Calculated properties

Ba2CaPbTe4 in P2/m; PBEsol; ε(0) 18
BaSb2O6 in C2/m; r2SCAN+D3(BJ); heat of formation -2.0 eV/atom
Li2SiSrTe4 in I-42m, (001) plane strained biaxially by +0.8%; HSE06; frequency of the lowest Γ-point optical mode (negative values denote imaginary frequencies) 51.52 cm-1
Ge4MnTi7 in C2/m; r2SCAN; heat of formation -0.6 eV/atom
B4ScTa in P6/mmm; HSE06; electronic DOS in a window of about ±0.2 eV centered on the Fermi energy 0.119 states/eV per atom
Sc2O2ClBr in P4mm; HSE06; computed E_g (direct) 5.397 eV
BaIn3Mg in I4mm; WC; heat of formation -0.4 eV/atom
STi2 in P63/mmc; PBEsol+DMFT; largest local d moment surviving at long times in the paramagnet 0.103 μ_B; largest instantaneous d-shell magnetic moment 1.616 μ_B; effective mass enhancement 1.198